Calculated properties

Formula & Space group & System & Functional & Result \\
\hline
ordered Ge$_{2.5}$Si$_{1.5}$C$_{3}$ & Cm & -1% equibiaxial strain in (001) & PET-OMat-S (machine-learned potential) & ΔE vs. the undeformed cell 2.489 meV atom⁻¹; average in-plane normal stress (+ tensile, − compressive) -3.068 GPa \\
Sr2Ir2Al7Cd & P2/m & - & GGA-PBEsol & lowest zone-center optical phonon frequency (negative if imaginary) 60.62 1/cm \\
ordered Mg$_{0.25}$Hg$_{0.75}$S$_{0.5}$Se$_{0.5}$ & R$\bar{3}$m & fixed MgPb$_{3}$S$_{2}$Se$_{2}$ cell & r2SCAN+rVV10 & average DOS within approximately ±0.2 eV of the Fermi level 0.467 states/eV per atom \\
NbCu$_{4}$ & R$\bar{3}$m & - & GGA-PBEsol & formation energy 0.14 eV/atom \\
CuAu2AgIn2 & R3m & - & HSE & average DOS within approximately ±0.2 eV of the Fermi level 0.367 states/eV per atom \\
Pt$_{3}$AlNi$_{4}$ & Pmm2 & - & GGA-PBEsol & formation energy -0.26 eV/atom \\
CIn4Cl6O & R3m & at 1 GPa & rVV10 & directionally averaged hole effective mass (harmonic mean) 1.034 m_e \\
GaBN$_{2}$ & P3m1 & +1% equibiaxial strain in (0001) & GGA-PBEsol & lowest zone-center optical phonon frequency (negative if imaginary) 259.0 1/cm; average electronic part of the relative permittivity 5.466; orientationally averaged refractive index in the long-wavelength limit 2.338; signed birefringence (n$_{ε}$ − n$_{ω}$) 0.059 \\